DFT results

According to HSEsol, InSe (space group No. 58) has a calculated E_g of 1.48 eV. As measured, InSe (rhombohedral, R3m) has a band gap of 1.32 eV (indirect).